DFT results

Co$_{2}$Ag$_{2}$Cu(11-20) (R3m), 4.0 Å film | r²SCAN | density of electronic states g(E) within roughly 0.2 eV on either side of the Fermi level: 0.457 states/eV per atom | spin polarization near the Fermi level: -34.97 % | maximum local spin moment: 2.088 μ_B
PtPb$_{2}$(100) (I4/mcm), 10.5 Å film | r²SCAN | E$_{surf}$: 0.35 J m⁻²